compound; symmetry; system; method; remark; result
ZnGaInO4; -; primary knock-on oxygen atom, layered, Ga/Zn-ordered structure, axes b < a < c, bonded to 3 In and 1 Zn, 182-atom cell at 0 K, kicked about 3° off [001], 60° from pointing at a bonded neighbour, on a line that passes 1.7 Å from the Zn atom 4.1 Å ahead; r²SCAN molecular dynamics; not checked against measurements; stored energy E_stored of the relaxed displacement damage from a primary knock-on atom of 14.3 eV 5.98 eV
GaSb; F-43m; primary knock-on antimony atom, bonded to 4 Ga, 144-atom cell at 0 K, kicked about 3° off [111], 68° from pointing at a bonded neighbour, on a line that passes 2.3 Å from the Ga atom 4.5 Å ahead, one trajectory after a recoil of 11.9 eV; HSE06 on r²SCAN geometries; not checked against measurements; excess energy of the relaxed damaged cell over the undamaged cell 3.11 eV
BN; F-43m; primary knock-on nitrogen atom, bonded to 4 B, 184-atom cell at 0 K, kicked about 3° off [100], 52° from pointing at a bonded neighbour, on a line that passes 0.2 Å from the N atom 3.6 Å ahead; r²SCAN molecular dynamics; not checked against measurements; stored energy E_stored of the relaxed displacement damage from a primary knock-on atom of 29.7 eV 15.45 eV
GaP; F-43m; primary knock-on phosphorus atom, bonded to 4 Ga, 144-atom cell at 0 K, kicked along [1 0.08 0.09], 55° from pointing at a bonded neighbour, on a line that passes 1.4 Å from the Ga atom 4.3 Å ahead, one trajectory after a recoil of 15.7 eV; r2SCAN; not checked against measurements; excess energy of the relaxed damaged cell over the undamaged cell 7.65 eV
Sb2Te3; -; primary knock-on tellurium atom, tetradymite structure, bonded to 6 Sb, 140-atom cell at 0 K, at r2SCAN+rVV10's lattice, kicked about 3° off the line of one of its bonds, towards that neighbour, 3° from pointing at a bonded neighbour, 132° from the c axis, on a line that passes 0.2 Å from the Sb atom 3.2 Å ahead, one trajectory after a recoil of 9.09 eV; RPBE on r²SCAN geometries; not checked against measurements; excess energy of the relaxed damaged cell over the undamaged cell 1.13 eV
Si2N2O; -; primary knock-on nitrogen atom, sinoite structure, axes c < b < a, bonded to 3 Si, 200-atom cell at 0 K, kicked about 3° off the line of one of its bonds, towards that neighbour, 3° from pointing at a bonded neighbour, 167° from the c axis, on a line that passes 0.1 Å from the Si atom 1.7 Å ahead, one trajectory after a recoil of 74 eV; RPBE on r²SCAN geometries; not checked against measurements; excess energy of the relaxed damaged cell over the undamaged cell 8.55 eV
GaInAs2; -; primary knock-on gallium atom, CuAu-ordered zinc blende structure, bonded to 4 As, 144-atom cell at 0 K, kicked about 3° off [111], 5° from pointing at a bonded neighbour, on a line that passes 0.2 Å from the As atom 2.5 Å ahead; r²SCAN molecular dynamics; not checked against measurements; "stored energy E_stored of the relaxed displacement damage from a primary knock-on atom of 13.1 eV 3.52 eV; stored energy E_stored of the relaxed displacement damage from a primary knock-on atom of 14.3 eV 2.74 eV; stored energy E_stored of the relaxed displacement damage from a primary knock-on atom of 15.7 eV 5.38 eV; stored energy E_stored of the relaxed displacement damage from a primary knock-on atom of 17.2 eV 5.51 eV"
GaN; P63mc; primary knock-on nitrogen atom, wurtzite structure, bonded to 4 Ga, 192-atom cell at 0 K, kicked about 3° off the line of one of its bonds, away from that neighbour, 68° from pointing at a bonded neighbour, 107° from the c axis, on a line that passes 1.4 Å from the N atom 4.3 Å ahead; r²SCAN molecular dynamics; not checked against measurements; stored energy E_stored of the relaxed displacement damage from a primary knock-on atom of 17.2 eV 8.15 eV
WSe2; -; primary knock-on tungsten atom, 2H polytype, bonded to 6 Se, 150-atom cell at 0 K, at r2SCAN+rVV10's lattice, kicked along [-1 0.5 0.5 0.29], 24° from pointing at a bonded neighbour, on a line that passes 1.0 Å from the Se atom 2.3 Å ahead, one trajectory after a recoil of 35.7 eV; RPBE on r²SCAN geometries; not checked against measurements; excess energy of the relaxed damaged cell over the undamaged cell 13.89 eV
AlSb; F-43m; primary knock-on aluminum atom, bonded to 4 Sb, 144-atom cell at 0 K, kicked along [-1 0.15 0.55], 46° from pointing at a bonded neighbour, on a line that passes 1.2 Å from the Sb atom 5.0 Å ahead; r²SCAN molecular dynamics; not checked against measurements; stored energy E_stored of the relaxed displacement damage from a primary knock-on atom of 20.6 eV 4.64 eV
MoS2; -; primary knock-on molybdenum atom, 2H polytype, bonded to 6 S, 150-atom cell at 0 K, at r2SCAN+rVV10's lattice, kicked along [-0.32 1 -0.68 -0.47], 16° from pointing at a bonded neighbour, on a line that passes 0.7 Å from the S atom 2.3 Å ahead, one trajectory after a recoil of 22.6 eV; RPBE on r²SCAN geometries; not checked against measurements; excess energy of the relaxed damaged cell over the undamaged cell 5.85 eV
Si3N4; -; primary knock-on silicon atom, β-Si3N4 structure, bonded to 4 N, 182-atom cell at 0 K, kicked along [-0.54 0.06 0.49 -1], 34° from pointing at a bonded neighbour, on a line that passes 0.3 Å from the Si atom 3.0 Å ahead, one trajectory after a recoil of 97.2 eV; HSE06 on r²SCAN geometries; not checked against measurements; excess energy of the relaxed damaged cell over the undamaged cell 19.98 eV
SiC; P63mc; recoiling Si atom, 4H polytype, on one of the polytype's inequivalent sites, bonded to 4 C, 192-atom cell at 0 K, kicked along [1 -0.61 -0.39 0.7], 33° from pointing at a bonded neighbour, on a line that passes 0.7 Å from the Si atom 3.0 Å ahead, one trajectory after a recoil of 81 eV; HSE06 on r²SCAN geometries; not checked against measurements; excess energy of the relaxed damaged cell over the undamaged cell 6.35 eV